Calculated properties

monoclinic PtNi3GeSi3 in Pm; DFT (PBEsol) (remark: doubtful: it includes the strain energy of another functional's geometry); formation energy -0.53 eV/atom
Y2MnCrO6 in P-6m2; DFT (PBEsol); formation energy -2.68 eV/atom
rhombohedral In4NPAs2 in R3m; r²SCAN+D4 (remark: doubtful: it includes the strain energy of another functional's geometry); formation energy -0.14 eV/atom
monoclinic Mg5CdO6 in Cm; DFT-LDA (remark: doubtful: it includes the strain energy of another functional's geometry); formation energy -2.72 eV/atom
orthorhombic AuCdGe8 in Cmmm; PET-OMat-S (machine-learned potential); formation energy 0.16 eV/atom
hexagonal ZnIn2PbO6 in P-6m2; DFT (r2SCAN); formation energy -1.36 eV/atom
rhombohedral ordered Ga0.4Al0.6P in R3m; PET-OMAD-S (machine-learned potential); formation energy -0.50 eV/atom
ordered MoS1.5Se0.5, two-dimensional (2D) nanosheet; DFT (PBEsol); formation energy -0.91 eV/atom
hexagonal RuGe in P63/mmc; DFT (PBEsol); formation energy 0.27 eV/atom
CdZn3O4 in P-4m2; DFT (r2SCAN); formation energy -1.52 eV/atom
monoclinic Mn3CuF8 in P2/m; AM05; formation energy -2.18 eV/atom
hexagonal Ti6SeS5 in P-6m2; PET-OMat-S (machine-learned potential); formation energy -1.39 eV/atom